DFT results

With transition-state theory on optB88-vdW//r2SCAN+rVV10, we obtain for the reaction O-H* + Hf(MeCp)2Me2 → O-Hf(MeCp)2Me* + CH4 (Hf(MeCp)2Me2 = dimethylbis(methylcyclopentadienyl)hafnium) at a full inhibitor layer of acetic acid (bound by AcOH + OH* → C2H3O2* + H2O; 3.4 per nm²), less one molecule per cell, on a-SiO2 with an OH site density of 4.1 sites/nm² (1.45 nm² cell, gas at 10 Pa) (remark: not checked against measurements; an unconfirmed saddle; one patch of a glass that a learned potential made; the separated products may be too high; the slab has a lower form; with estimated vibrations) a log10(net TOF / s⁻¹) at 150 °C, without competing reactions of 0.8, a log10(net TOF / s⁻¹) at 250 °C, without competing reactions of 0.0 and a log10(net TOF / s⁻¹) at 350 °C, without competing reactions of -0.5.